Calculations on an isolated neutral O–Nb atom pair (zero of energy at infinitely separated atoms, lowest electronic state obtained) with scalar-relativistic LDA (remark: not checked against measurements) yield an interaction energy at a separation of 0.15 Å of 10758.1 eV, an interaction energy at a separation of 0.2 Å of 6323.1 eV, an interaction energy at a separation of 0.25 Å of 3991.3 eV, an interaction energy at a separation of 0.3 Å of 2613.6 eV, an interaction energy at a separation of 0.35 Å of 1773.6 eV and an interaction energy at a separation of 0.4 Å of 1246.2 eV.